Computed values

Compound; Symmetry; System; Theory; Remark; Calculated bandgap energy [eV]
SrSO4; I41/amd; -; HSEsol; -; 7.5
K4H2ClBr; No. 10; at 6 GPa; evGW0@r2SCAN; -; 7.5
Zn3GeAl; No. 186; -; r2SCAN; -; 0.0
ordered ZnSe0.75Te0.25; No. 156; -; revPBE0; -; 2.3
CsNaLiLaI6; No. 146; -; LC-ωPBE; -; 9.4
HfAgZn4 intermetallic; No. 123; -; HSE12; -; 0.0
LuHBr2; P63/mmc; -; r2SCANh; -; 4.6
ZrNi2P2; P-3m1; -; PBEsol+DMFT; -; 0.0
Cs2LiTlCl6; Fm-3m; -; HISS; -; 3.4
KLa2RuO6; C2/m; -; PBEsol+SOC; not the ground state; 0.5
magnesium lead zinc selenide MgPb2Zn2Se5; No. 119; -; HSE06; -; 1.0
yttrium tungsten nitride YWN3; No. 6; -1.2% equibiaxial strain in (001); HSE06; -; 1.4